Computed values

| crystal | space group | method | net spin moment [μB per atom] |
|---|---|---|---|
| tetragonal GaAlRh₄FeAg | I4̄m2 | MS1 | 0.59 |